Calculated properties

Mn diffusion along the coincidence interface of Cu(111) with Al-terminated wurtzite AlN(0001), coincidence-site match of 13:9 surface cells, θ = 13.9°, AlN strain -2.2%, -2.2% | DFT (PBEsol) (remark: the same calculation in r2SCAN missed its lab check; an idealized interface) | energy of Mn in the substitutional position above its ground-state configuration there 0.00 eV | relative energy of the substitutional Mn–vacancy pair on Cu sites, referenced to the most stable Mn state there 1.18 eV
Mn diffusion in bulk hcp Ru | DFT (r2SCAN) (remark: this method missed its lab check) | energy of Mn in the substitutional position above its ground-state configuration there 0.00 eV | relative energy of the substitutional Mn–vacancy pair on Ru sites, referenced to the most stable Mn state there 2.76 eV
bulk diffusion of Mn in Cu | r2SCAN+rVV10 (remark: the same calculation in r2SCAN missed its lab check) | energy of Mn in the substitutional position above its ground-state configuration there 0.00 eV | relative energy of the substitutional Mn–vacancy pair on Cu sites, referenced to the most stable Mn state there 1.23 eV